r2SCAN run on (11-20) twin boundary in WC-type WC finished: closest C-C approach = 2.44 Å, shortest C–W interatomic distance = 2.09 Å, closest W-W approach = 2.84 Å